Simulation summary

crystal & symmetry & system & functional & electron affinity χ [eV] & experimental value \\
\hline
Cr2XeF10 & P-1 & (001) surface, ending in F over CrF, F, F, Xe and F, from the bulk band edges & r2SCAN+U+rVV10 & 7.32 & - \\
rosiaite-type strontium metaantimonate(0001) slab & - & terminated by half a plane of Sr, with 3 O beneath, from the bulk band edges & hybrid DFT (HSE06) & 1.22 & - \\
AlTaO4 & C2/m & (010) surface, ending in AlTaO4 over AlTaO4, from the bulk band edges & hybrid DFT (HSE06) & 2.28 & - \\
Bi3FeO7(100) slab & #4 & terminated by 2 Bi, with O beneath, from the bulk band edges & hybrid DFT (HSE06) & 3.87 & - \\
Al2Si2O5(OH)4 & Cc & (010) surface, ending in SiO (out of AlSiO2H) over O, O, H, AlOH (out of AlSiO2H) and SiO2, from the bulk band edges & r2SCAN+rVV10 & 2.47 & - \\
strontium titanate(011) slab & #74 & O-terminated, with Ti beneath, from the bulk band edges & hybrid DFT (HSE06) & 4.76 & SrTiO3 (Pm-3m): electron affinity 3.9 eV \\
BaMg2P2(103) slab & #139 & Mg-terminated, with P beneath, from the bulk band edges & hybrid DFT (HSE06) & 2.78 & - \\
CdZnTeSe(01-18) slab & #160 & CdSe-terminated, with ZnTe beneath, from the bulk band edges & r2SCAN+rVV10 & 4.52 & - \\
Hf2ON2 & I4/mmm & (100) surface, ending in Hf2ON2 over Hf2ON2, from the bulk band edges & DFT (r2SCAN) & 2.69 & - \\
C2H4LiO5P & P21/c & (021) surface, ending in half a plane of H over LiO, from the bulk band edges & hybrid DFT (HSE06) & 1.07 & - \\
Hf3Ni4Sb4 & I-42m & (001) surface, ending in half a plane of Ni over HfSb2, from the bulk band edges & hybrid DFT (HSE06) & 4.04 & - \\
ordered GeTe0.875Se0.125(11-20) slab & #160 & Ge4Te3Se-terminated, with Ge beneath, from the bulk band edges & r2SCAN+rVV10 & 4.27 & - \\